SevenNet-0 (machine-learned potential) gives Ba₂BiSbO₆ (space group R3̄) a formation energy referenced to the R3̄ phases of BaBiO₃ and BaSbO₃ of -124.2 meV/atom.